Formula, Functional, Result
"3C-SiC:VV⁰ (back atoms: Sn, Sn, Sn) at ε = (+0.4, −2, −2)%", "PBE (216 sites)", zero-field splitting D 1072 MHz; ZFS parameter E 9.17 MHz; isotropic hyperfine coupling of ¹³C at C1 88.2 MHz; electron–nuclear dipolar coupling b for the ¹³C nucleus at C1 18.8 MHz
"negatively charged NV center with a side-site silicon atom in diamond strained by (−1.4%, +0.4%, +1%)", "PBE (216 sites)", zero-field splitting D 2413 MHz; ZFS parameter E 195 MHz; isotropic hyperfine coupling of ¹³C at C1 137 MHz